First-principles data

r2SCAN+U gives GaNi₂O₄ (Fd3̄m) a σ_abs/V for a small spherical nanoparticle in water at λ = 400–700 nm of 19 μm²/μm³ and a σ_abs/V for a small spherical nanoparticle in water at λ = 700–1350 nm of 18 μm²/μm³.